Simulation summary

slab model of the orthorhombic Pca21 ZrO₂ (011) surface (free-standing, 12 cation layers), polar axis c, with 1 × (OH⁻ added on the positive face and H⁺ added on the negative face) per 38 Å² cell | one-shot HSE06 on r2SCAN+rVV10 orbitals and geometries (remark: not checked against measurements; rough, as the bare film leaves this phase) | formation energy per pair of surface charges from the clean film and H₂O (negative when energetically favoured): -0.881 eV
a free-standing (0001) film of 3 cation layers cut from wurtzite (P63mc) GaN, 2×2 cell, with 1 × (N³⁻ added on the positive face and N³⁻ taken off on the negative face) per 35 Å² cell | PBEsol on r2SCAN+rVV10 geometries (remark: not checked against measurements; unsure, as the film's gap is nearly or fully closed in r2SCAN+rVV10; rough, as the bare film leaves this phase) | energy change relative to the bare film per pair of surface charges added (negative = favorable): 3.626 eV
slab model of the orthorhombic Pca21 HfO₂ (011) surface (free-standing, 8 cation layers), polar axis c, with 1 × (O replaced by 2 F) on each face per 37 Å² cell | r2SCAN+rVV10 (remark: not checked against measurements; includes the effect of the field from its faces' net charge; it may have no barrier to the lower form; rough, as the bare film leaves this phase; only metastable) | E_sub per substitution of 2 F for one O on the pristine slab, using HF and producing H₂O (negative when energetically favoured): -2.270 eV
slab model of the orthorhombic Pca21 Hf₀.₅Zr₀.₅O₂ (001) surface (free-standing, 8 cation layers), polar axis c, Hf and Zr in alternate planes, with 1 × (OH⁻ added on the positive face and H⁺ added on the negative face) per 26 Å² cell | LDA on r2SCAN+rVV10 geometries (remark: not checked against measurements; rough, as the bare film leaves this phase) | formation energy per pair of surface charges from the clean film and H₂O (negative when energetically favoured): -2.347 eV
a free-standing (0001) film of 4 cation layers cut from wurtzite (P63mc) AlN, 2×2 cell, with 3 × (F⁻ added on the positive face and H⁺ added on the negative face) per 33 Å² cell | HSE06 on r2SCAN+rVV10 geometries (remark: not checked against measurements; rough, as the bare film leaves this phase) | formation energy per pair of surface charges from the clean film and HF (negative when energetically favoured): -3.120 eV
unsupported w-ZnO(0001) film (P6_3mc, 2 cation layers), 2×2 cell, with 2 × (F⁻ added on the positive face and H⁺ added on the negative face) per 36 Å² cell | PBEsol on r2SCAN+rVV10 geometries (remark: not checked against measurements; rough, as the bare film leaves this phase) | formation energy per pair of surface charges from the clean film and HF (negative when energetically favoured): -0.888 eV
a free-standing (001) film of 10 cation layers cut from rutile (P42/mnm) TiO2, 2×2 cell, with 2 NH3 taken up on each face per 84 Å² cell | r2SCAN+rVV10 | E_ads per NH₃ on the clean slab (negative if exothermic): -1.314 eV